Computed values

PET-OMat-S (machine-learned potential) predicts that Mn3Co3Si2 in R3m, rhombohedral has an elastic stiffness constant C44 of 88.61 GPa, a Poisson's ratio (Hill) of 0.287, a longitudinal sound speed in the polycrystalline material of 6.804 km/s, a S-wave velocity of the polycrystalline material of 3.716 km/s and a Debye temperature (elastic) of 552.7 K.
PET-OMAD-S (machine-learned potential) gives YSc3In4N8 in R3m, rhombohedral an elastic stiffness constant C44 of 101.4 GPa and a Poisson's ratio (Hill) of 0.242.
SevenNet-0 (machine-learned potential) gives Ba3In2O4S2 in I4/mmm an elastic stiffness constant C44 of 16.13 GPa, a Poisson's ratio (Hill) of 0.323, a longitudinal sound speed in the polycrystalline material of 4.373 km/s, a S-wave velocity of the polycrystalline material of 2.237 km/s and a Debye temperature (elastic) of 271.6 K.
SevenNet-l3i5 (machine-learned potential) predicts that Ti10Ga6C in P-31m, trigonal has an elastic stiffness constant C44 of 48.43 GPa and a Poisson's ratio (Hill) of 0.300.
PET-MAD-S 1.6 (machine-learned potential) gives Pb2SnSeTe2 in P3m1 an elastic stiffness constant C44 of 35.05 GPa, a Poisson's ratio (Hill) of 0.285, a longitudinal sound speed in the polycrystalline material of 3.069 km/s, a S-wave velocity of the polycrystalline material of 1.684 km/s and a Debye temperature (elastic) of 175.1 K.
PBEsol gives cesium hexachloroosmate(IV) in Fm-3m, cubic an elastic stiffness constant C44 of 7.54 GPa, a largest single-site spin moment (m_max) of 1.415 μ_B, a Poisson's ratio (Hill) of 0.277, a longitudinal sound speed in the polycrystalline material of 2.184 km/s, a S-wave velocity of the polycrystalline material of 1.212 km/s and a Debye temperature (elastic) of 130.9 K.
Stillinger-Weber (force field) gives CdHgZn2Te4 in P-4m2, tetragonal an elastic stiffness constant C44 of 19.59 GPa and a Poisson's ratio (Hill) of 0.329.
GFN1-xTB (tight binding) gives Bi8Te3 in R-3m, rhombohedral an elastic stiffness constant C44 of 64.60 GPa and a Poisson's ratio (Hill) of 0.315.
PET-OMAD-S+D3(BJ) (machine-learned potential) predicts that BiBr3 in R-3 has an elastic stiffness constant C44 of 7.90 GPa and a Poisson's ratio (Hill) of 0.282.
PET-OMat-S (machine-learned potential) gives InAl2P2As in P63mc an elastic stiffness constant C44 of 31.32 GPa, a Poisson's ratio (Hill) of 0.279, a Vickers hardness (empirical model) of 5.297 GPa, a longitudinal sound speed in the polycrystalline material of 5.633 km/s, a S-wave velocity of the polycrystalline material of 3.120 km/s and a Debye temperature (elastic) of 361.4 K.
SevenNet-0 (machine-learned potential) predicts that EuZnSbF in P4/nmm, tetragonal has an elastic stiffness constant C44 of 13.02 GPa, a Poisson's ratio (Hill) of 0.362, a longitudinal sound speed in the polycrystalline material of 3.216 km/s, a S-wave velocity of the polycrystalline material of 1.494 km/s and a Debye temperature (elastic) of 180.1 K.
PET-OMat-S (machine-learned potential) predicts that Ta3VW2 in P4/mmm, tetragonal has an elastic stiffness constant C44 of 40.73 GPa, a Poisson's ratio (Hill) of 0.392, a longitudinal sound speed in the polycrystalline material of 4.186 km/s, a S-wave velocity of the polycrystalline material of 1.768 km/s and a Debye temperature (elastic) of 232.7 K.
PET-OMat-S (machine-learned potential) predicts that V4InC2As in P-6m2, hexagonal has an elastic stiffness constant C44 of 123.5 GPa, a Poisson's ratio (Hill) of 0.229, a longitudinal sound speed in the polycrystalline material of 6.669 km/s, a S-wave velocity of the polycrystalline material of 3.954 km/s and a Debye temperature (elastic) of 558.1 K.
PBEsol gives In2GeTe in I-42d an elastic stiffness constant C44 of 25.07 GPa, a Poisson's ratio (Hill) of 0.302, a longitudinal sound speed in the polycrystalline material of 3.487 km/s, a S-wave velocity of the polycrystalline material of 1.857 km/s and a Debye temperature (elastic) of 194.1 K.
PET-OMAD-S (machine-learned potential) gives Li2BaAs2 in I4/mmm, tetragonal an elastic stiffness constant C44 of 35.79 GPa, a Poisson's ratio (Hill) of 0.178, a longitudinal sound speed in the polycrystalline material of 4.102 km/s, a S-wave velocity of the polycrystalline material of 2.567 km/s and a Debye temperature (elastic) of 303.2 K.
PET-OMat-S (machine-learned potential) gives Sc4Zn in I4/mmm an elastic stiffness constant C44 of 41.78 GPa, a Poisson's ratio (Hill) of 0.284, a longitudinal sound speed in the polycrystalline material of 5.075 km/s, a S-wave velocity of the polycrystalline material of 2.787 km/s and a Debye temperature (elastic) of 327.6 K.
MACE-MPA-0 (machine-learned potential) predicts that Fe3CoNi12 in P4/mmm, tetragonal has an elastic stiffness constant C44 of 135.0 GPa and a Poisson's ratio (Hill) of 0.290.
rVV10 gives Y2GeCl2 in P-3m1 an elastic stiffness constant C44 of 15.12 GPa and a Poisson's ratio (Hill) of 0.258.
PET-OMat-S (machine-learned potential) predicts that FeNi7 in P-6m2, hexagonal has an elastic stiffness constant C44 of 60.18 GPa and a Poisson's ratio (Hill) of 0.307.
EAM (force field) predicts that Ag3Cu7 in P4/mmm, tetragonal (remark: doubtful: it relaxed to a cell whose proportions differ from the given one's by over 8%) has an elastic stiffness constant C44 of 64.05 GPa, a Poisson's ratio (Hill) of 0.355, a longitudinal sound speed in the polycrystalline material of 4.519 km/s, a S-wave velocity of the polycrystalline material of 2.143 km/s and a Debye temperature (elastic) of 302.1 K.
PET-MAD-S 1.6 (machine-learned potential) predicts that W2TiSiC4 in P3m1, trigonal has an elastic stiffness constant C44 of 64.19 GPa, a Poisson's ratio (Hill) of 0.343, a longitudinal sound speed in the polycrystalline material of 5.984 km/s, a S-wave velocity of the polycrystalline material of 2.929 km/s and a Debye temperature (elastic) of 425.7 K.
PBEsol predicts that titanium orthosilicate in F-43m, cubic has an elastic stiffness constant C44 of 34.18 GPa and a Poisson's ratio (Hill) of 0.396.
MACE-MPA-0 (machine-learned potential) gives CaMg2P2O8 in P-3, trigonal an elastic stiffness constant C44 of 26.49 GPa, a Poisson's ratio (Hill) of 0.326, a longitudinal sound speed in the polycrystalline material of 6.835 km/s, a S-wave velocity of the polycrystalline material of 3.475 km/s and a Debye temperature (elastic) of 482.9 K.
PET-OMat-S (machine-learned potential) predicts that PtAg3Zn4 in P4/mmm, tetragonal (remark: doubtful: it relaxed to a cell whose proportions differ from the given one's by over 8%) has an elastic stiffness constant C44 of 42.53 GPa, a Poisson's ratio (Hill) of 0.367, a longitudinal sound speed in the polycrystalline material of 3.665 km/s, a S-wave velocity of the polycrystalline material of 1.678 km/s and a Debye temperature (elastic) of 224.2 K.